First-principles data

crystal; symmetry; theory; volume per atom [Å3/atom]
DyErY2N4; P2/m; DFT-r2SCAN; 14.5